Compound & Symmetry & Theory & Result \\
\hline
AgMn2GaS4 & Pmn21 & r2SCAN & maximum local magnetic moment 4.14 μB; saturation magnetization 0.00 T; magnetic energy difference ΔE = E$_{other}$ − E$_{FM}$ (lowest-energy other order) -98 meV per magnetic atom \\
ZrPtSi & Pnma & r2SCAN & shear elastic modulus 108.5 GPa; Young's modulus E 275 GPa \\